Simulation summary

| Formula | Symmetry | System | Theory | Remark | net magnetization [μB per atom] | observed |
|---|---|---|---|---|---|---|
| CuSiF<sub>6</sub> | P-31c, #163 | - | mBEEF | - | 0.1 | - |
| Mo3Fe | Pm-3n | on the lattice of V3Fe | DFT-HSE06 | - | 0.6 | - |
| NiCo<sub>5</sub>Ge<sub>3</sub> | P6<sub>3</sub>/mcm, #193 | under 4 GPa | DFT-r2SCAN | - | 0.3 | - |
| SrMnSO<sub>6</sub> | P312, #149 | - | DFT-PBEsol | - | 0.3 | - |
| Heusler MnPd2Sb | Fm-3m | - | WC | - | 1.1 | saturation moment per atom 1.1 μB (L2_1 Heusler) |
| TlCrF<sub>6</sub> | R-3, #148 | - | PBEsol+U | - | 0.4 | - |
| Co8Fe4AlSi3 | Pm-3m | -3% biaxial strain in the (001) plane | DFT-r2SCAN | - | 1.4 | - |
| wolframite-type NiMoO4 | P2/c | - | HLE17 | - | 0.3 | - |
| Hf<sub>3</sub>VS<sub>2</sub>Se<sub>6</sub> | P3m1, #156 | - | rev-vdW-DF2 | - | 0.1 | - |
| FeInO<sub>4</sub> | P2<sub>1</sub>/c, #14 | - | DFT-r2SCAN | - | 0.5 | - |
| MnGe2 | I4/mmm | - | DFT-PBEsol | - | 0.3 | - |
| HgIrF<sub>6</sub> | R-3, #148 | - | TM | - | 0.1 | - |
| Ni<sub>2</sub>Ru | P2/m, #10 | - | DFT-PBEsol | - | 0.1 | - |
| CoCu | P-3m1 | - | MVS | - | 0.9 | - |
| Sr<sub>3</sub>MgFe<sub>2</sub>O<sub>9</sub> | P-3m1, #164 | ε<sub>biax</sub> = -4.5% in the (0001) plane, all other strains zero | DFT-PBEsol | - | 0.0 | - |
| Mo<sub>4</sub>CoRh | F-43m, #216 | - | MS-B86bl | - | 0.3 | - |
| LaMn<sub>2</sub>Si<sub>2</sub>N | Cmmm, #65 | - | DFT-HSE06 | - | 0.0 | - |
| GdNbO4 | I41/a | - | DFT-HSE06 | - | 1.2 | - |
| Pd3Pt2Ni3 | R3m | on the lattice of Fe3Pt2Ni3 | DFT-PBEsol | - | 0.4 | - |
| Co2Si | Fm-3m | - | DFT-PBEsol | - | 0.1 | - |
| Cr<sub>3</sub>Ge | Fm-3m, #225 | (111)-plane biaxial strain: +0.5% | DFT-PBEsol | - | 0.5 | - |
| WNb<sub>2</sub>Co | R-3m, #166 | - | DFT-r2SCAN | - | 0.3 | - |
| Mg<sub>2</sub>GdLi | I4/mmm, #139 | - | DFT-r2SCAN | - | 0.0 | - |
| MnPt2Ni3 | Pmmm | - | DFT-PBEsol | doubtful | 0.8 | - |
| MnNi<sub>6</sub>Cu | P4/mmm, #123 | - | OFR2 | - | 0.8 | - |
| ZrNb<sub>3</sub>CrN<sub>5</sub> | Imm2, #44 | - | DFT-r2SCAN | - | 0.2 | - |
| Fe<sub>3</sub>Al<sub>2</sub>Ga | P-3m1, #164 | - | DFT (LDA) | - | 0.3 | - |
| Co6Al2BC | R-3m | - | DFT-r2SCAN | - | 0.5 | - |
| Co<sub>2</sub>Ni | P-3m1, #164 | - | DFT (LDA) | - | 1.3 | - |
| Ca4CuO5 | I4/m | on the lattice of Ca4AgO5 | DFT (LDA) | - | 0.0 | - |
| MnCo<sub>2</sub>Pt<sub>5</sub>Ni<sub>2</sub> | P2/m, #10 | - | DFT-PBEsol | - | 1.0 | - |
| ErZrBi | P4/nmm, #129 | under 3 GPa | DFT-r2SCAN | - | 0.9 | - |